Calculated properties

Q: What does ωB97M-V/SMD//B3LYP-D4 with no outer waters give for the neutral complex [Sr(C₂O₄)(H₂O)₆] in water (square antiprismatic, singlet, ligand bound by 2 carboxyl O; ligand, in any protonation state: oxalate)?
A: The lowest strontium–carboxyl oxygen Wiberg bond order is 0.06, the maximum bond order (Wiberg) between Sr and a coordinated carboxyl O is 0.07, the Sr–Ow Wiberg bond index (min) is 0.04 and the largest Sr–O(water) Wiberg bond index is 0.05.

Q: What does ωB97M-V/SMD//B3LYP-D4 with no outer waters give for Sr(C₆H₅O₇)(H₂O)₅⁻ (aq) (dodecahedral, singlet, ligand bound by 1 alcohol OH and 2 carboxyl O, protonated at coordinated alcohol O; ligand, in any protonation state: citrate)?
A: The lowest strontium–carboxyl oxygen Wiberg bond order is 0.06, the maximum bond order (Wiberg) between Sr and a coordinated carboxyl O is 0.07, the Wiberg bond order from Sr to the ligand's alcohol OH is 0.05, the Sr–Ow Wiberg bond index (min) is 0.04 and the largest Sr–O(water) Wiberg bond index is 0.05.